Os [P6$_3$/mmc], in shear on (0001) along [2-1-10], other stresses relaxed by DFT-PBEsol -> true shear stress τ at γ = 1.4% 3.88 GPa, true shear stress τ at γ = 3.5% 9.55 GPa, true shear stress τ at γ = 7% 18.0 GPa
TaSi$_2$ [P6$_2$22], C40 structure, in shear on (0001) along [01-10], other stresses relaxed by RPBE -> true shear stress τ at γ = 18.5% 18.8 GPa, true shear stress τ at γ = 19.2% 18.8 GPa, true shear stress τ at γ = 20.1% 18.2 GPa, true shear stress τ at γ = 21% 17.7 GPa
TaAl3 [I4/mmm], D022 structure, in shear on (110) along [1-10], other stresses relaxed by DFT-PBEsol (remark: past the first instability in r2SCAN) -> true shear stress τ at γ = 17.5% 10.3 GPa, true shear stress τ at γ = 19.2% 10.2 GPa, true shear stress τ at γ = 21% 9.75 GPa
CoAl [Pm$\bar{3}$m], in shear on (001) along [100], other stresses relaxed by DFT-PBEsol -> true shear stress τ at γ = 21% 25.7 GPa, true shear stress τ at γ = 24.5% 27.3 GPa, true shear stress τ at γ = 28% 28.0 GPa, true shear stress τ at γ = 31.5% 27.0 GPa
AlN [F$\bar{4}$3m], in shear on (111) along [11-2], other stresses relaxed by DFT-r2SCAN -> true shear stress τ at γ = 1.4% 1.26 GPa, true shear stress τ at γ = 3.5% 2.96 GPa, true shear stress τ at γ = 7% 5.34 GPa, true shear stress τ at γ = 10.5% 7.20 GPa, true shear stress τ at γ = 14% 8.61 GPa, true shear stress τ at γ = 17.5% 9.70 GPa
HfC [Fm$\bar{3}$m], in shear on (001) along [110], other stresses relaxed by DFT-r2SCAN -> true shear stress τ at γ = 1.4% 2.63 GPa, true shear stress τ at γ = 3.5% 6.55 GPa, true shear stress τ at γ = 7% 12.9 GPa, true shear stress τ at γ = 10.5% 18.8 GPa, true shear stress τ at γ = 14% 24.0 GPa, true shear stress τ at γ = 17.5% 28.3 GPa
InP [P6$_3$mc], wurtzite structure, in shear on (0001) along [2-1-10], other stresses relaxed by RPBE -> true shear stress τ at γ = 35% 4.83 GPa
GaAs [F$\bar{4}$3m], ordered alloy formed by replacing 1 out of every 8 Ga atoms with Mn, neutral Ga7MnAs8 cell of symmetry F-43m, in shear on (111) along [11-2], other stresses relaxed by RPBE -> true shear stress τ at γ = 1.4% 0.34 GPa, true shear stress τ at γ = 3.5% 0.82 GPa, true shear stress τ at γ = 7% 1.56 GPa, true shear stress τ at γ = 10.5% 2.24 GPa, true shear stress τ at γ = 14% 2.85 GPa, true shear stress τ at γ = 17.5% 3.38 GPa
BeO [P63mc], wurtzite structure, in shear on (0001) along [1-100], other stresses relaxed by RPBE -> true shear stress τ at γ = 1.4% 1.86 GPa, true shear stress τ at γ = 3.5% 4.63 GPa, true shear stress τ at γ = 7% 9.08 GPa, true shear stress τ at γ = 10.5% 13.2 GPa, true shear stress τ at γ = 14% 16.8 GPa, true shear stress τ at γ = 17.5% 19.8 GPa
Ga2O3 [R-3c], corundum-type structure, in shear on (0001) along [1-100], other stresses relaxed by DFT-PBEsol -> true shear stress τ at γ = 1.4% 1.10 GPa, true shear stress τ at γ = 3.5% 2.68 GPa, true shear stress τ at γ = 7% 5.13 GPa, true shear stress τ at γ = 10.5% 7.16 GPa, true shear stress τ at γ = 14% 8.62 GPa, true shear stress τ at γ = 17.5% 9.36 GPa
AlAs [F$\bar{4}$3m], under a constant hydrostatic tension of 2 GPa, in shear on (111) along [11-2], other stresses relaxed, stress and strain counted from the hydrostatic state by DFT-r2SCAN -> true shear stress τ at γ = 42% 7.26 GPa, true shear stress τ at γ = 45.5% 7.30 GPa, true shear stress τ at γ = 49% 7.18 GPa, true shear stress τ at γ = 52.5% 6.75 GPa
Ge [Fd$\bar{3}$m], ordered alloy formed by replacing 1 out of every 16 Ge atoms with C, neutral Ge15C cell of symmetry F-43m, in shear on (111) along [11-2], other stresses relaxed by DFT-PBEsol -> true shear stress τ at γ = 1.4% 0.55 GPa, true shear stress τ at γ = 3.5% 1.32 GPa, true shear stress τ at γ = 7% 2.45 GPa, true shear stress τ at γ = 10.5% 3.33 GPa, true shear stress τ at γ = 14% 3.94 GPa, true shear stress τ at γ = 17.5% 4.20 GPa
Pd [Fm-3m], in shear on (111) along [-1-12], other stresses relaxed by DFT-r2SCAN (remark: a lower, probably false magnetic state was set aside; past the first instability in r2SCAN) -> true shear stress τ at γ = 10.5% 3.50 GPa, true shear stress τ at γ = 14% 4.69 GPa, true shear stress τ at γ = 17.5% 5.59 GPa, true shear stress τ at γ = 21% 6.10 GPa, true shear stress τ at γ = 21.9% 6.20 GPa, true shear stress τ at γ = 22.8% 6.28 GPa
Ru$_2$Al$_3$ [I4/mmm], Os2Al3-type structure, in shear on (001) along [010], other stresses relaxed by RPBE -> true shear stress τ at γ = 21% 14.4 GPa, true shear stress τ at γ = 24.5% 14.4 GPa, true shear stress τ at γ = 28% 13.1 GPa
Nb [Im-3m], in shear on (110) along [001], other stresses relaxed by DFT-PBEsol -> true shear stress τ at γ = 14% 3.92 GPa, true shear stress τ at γ = 17.5% 5.92 GPa, true shear stress τ at γ = 21% 8.37 GPa, true shear stress τ at γ = 24.5% 10.9 GPa, true shear stress τ at γ = 28% 13.3 GPa, true shear stress τ at γ = 31.5% 15.4 GPa
ZrSi$_2$ [Cmcm], C49 structure, axes c < a < b, in shear on (100) along [001], other stresses relaxed by DFT-r2SCAN -> true shear stress τ at γ = 1.4% 1.74 GPa, true shear stress τ at γ = 3.5% 4.31 GPa, true shear stress τ at γ = 7% 8.33 GPa, true shear stress τ at γ = 10.5% 11.9 GPa